DFT results

We ran rev-vdW-DF2 on the surface reaction CH3CH2CH2CH2_ads → CH3CH2CH2CH_ads + H_ads on single-crystal Ir(211) and found that its transition-state C–H bond length for the bond being broken is 1.55 Å, its magnitude of the TS imaginary frequency with the slab atoms held fixed is 732 cm^-1, its net Bader charge of the adsorbate at the transition state is -0.12 e and its ZPE correction to Ea,fwd is -0.09 eV.

When the gas-phase dissociative electron attachment e⁻ + SiBr(NMe2)2 → SiBr(NMe2)⁻ + NMe2 is calculated with ωB97M-V//ωB97X-D3(BJ) (remark: not checked against measurements), the minimum energy thermochemically required for the reaction at 0 K is 1.49 eV.

When the aqueous cleavage of the Si-N bond of Si(NH2)2(OH)-NHSiH3 (a cluster model of silicon nitride) by water (helped by ethylenediamine) (3 further explicit waters, etchant at 1 mol/L, associative path) is calculated with ωB97M-V/C-PCM//B3LYP-D4 (remark: this method missed its lab check), the Gibbs free energy of the third intermediate (adduct) relative to the separated reactants at 25 °C is 26.5 kJ/mol, the Gibbs free energy of the fourth transition state (Si-N bond cleavage) relative to the separated reactants at 25 °C is 36.7 kJ/mol and the Gibbs energy ΔG of the post-reactive complex relative to the reactants at infinite separation (25 °C) is -15.0 kJ/mol.

We ran r²SCAN+rVV10 on a single W adatom on Cu(111) with In in a quarter of its top layer (remark: the adatom is metastable, as it's lower once it enters or rearranges the surface; functionals disagree on its spin; the added element's arrangement is assumed) and found that its nearest Cu neighbor distance at the minimum-energy binding site is 2.48 Å, its adatom height at the lowest-energy site, relative to the outermost atom of the clean surface is 1.11 Å, its QTAIM (Bader) charge at the minimum-energy site is 0.16 e and its magnitude of the Hirshfeld atomic spin population N↑ − N↓ of the adatom at the minimum-energy site is 2.66 Bohr magnetons.

When trisilicon tetranitride (Si3N4) (space group P63/m, #176) (β-Si3N4-type structure, in compression along [10-10], other stresses relaxed) is calculated with DFT-r2SCAN, the lateral strain normal to both the load axis and [0001] at 0.8% axial compression is 0.3 %, the lateral strain normal to both the load axis and [0001] at 2% axial compression is 0.9 %, the lateral strain normal to both the load axis and [0001] at 4% axial compression is 1.7 %, the lateral strain normal to both the load axis and [0001] at 6% axial compression is 2.6 %, the lateral strain normal to both the load axis and [0001] at 8% axial compression is 3.4 % and the lateral strain normal to both the load axis and [0001] at 10% axial compression is 4.1 %.

We ran r²SCAN+rVV10 on the reaction Si-O + NH3 → Si-NH2 + H-O of one molecule with one Si-O bond in organosilicate glass (SiCOH) with 25% of the bridging O atoms replaced by CH2 (Si32C16O48H32 supercell) (at one 1.62 Å bond picked as typical, with the attacked Si bonded to 4 O, and the leaving O to 2 Si at an angle of 136° to the bond, in the product) (remark: the glass is a bond-switching model) and found that its atoms-in-molecules (AIM) charge on the Si undergoing attack is 3.22 e, its Bader charge of the leaving oxygen is -1.49 e, its partial charge (Bader) on the molecule's N is -1.63 e and its net Bader charge on the transferring H is 0.67 e.

We ran scalar-relativistic PBE0 on a pair of neutral Ca and Zn atoms in vacuum (lowest electronic state found, relative to the separate atoms) (remark: not checked against measurements) and found that its interatomic potential at 0.2 Å is 11103.5 eV, its interatomic potential at 0.25 Å is 6778.3 eV, its interatomic potential at 0.3 Å is 4361.8 eV, its interatomic potential at 0.35 Å is 2958.3 eV, its interatomic potential at 0.4 Å is 2103.0 eV and its interatomic potential at 0.45 Å is 1542.0 eV.

We ran rev-vdW-DF2 on Pd6P (space group P21/c) and found that its nearest-neighbour Pd-Pd distance is 2.749 Å and its minimum P-Pd distance is 2.268 Å.

When an O vacancy with added F near the interface of amorphous Al2O3 on amorphous InGaZnO4 (1.5 Å into the amorphous InGaZnO4 from interface 1) is calculated with DFT-r2SCAN (remark: one site in one model; a nearby site is lower; a lower state of another sort isn't counted; a lower structure may be missing; not checked against measurements), the passivation reaction energy at the midgap Fermi level of amorphous InGaZnO4, chemical potential set by F2 molecules (negative if exothermic) is -4.02 eV and the ΔE_pass for HF → passivated defect + 1/2 H2, EF at midgap of a-InGaZnO4 (negative = exothermic) is -1.20 eV.

When a freestanding [100]-oriented nanowire, 0.57 nm in diameter, of gold (Au) (space group Fm-3m, #225) (6 atoms per repeat) is calculated with RPBE on rescaled r²SCAN geometries (remark: this method missed its lab check on elements' work functions; partly reconstructed from the ideal cut; may not be converged in k-points), the workfunction ϕ is 5.20 eV.

We ran B2GP-PLYP-D3(BJ)//ωB97X-D3(BJ) on the removal of CO from gaseous Ru(CO)4(PF3) to leave Ru(CO)3(PF3) (remark: not checked against measurements) and found that its D_0 is 1.57 eV.

When gaseous Co(O)H (name: hydridooxocobalt) is calculated with CCSD(T)//ωB97X-D3(BJ) (remark: not checked against measurements; an electronic state is unsure), the VIE is 10.94 eV.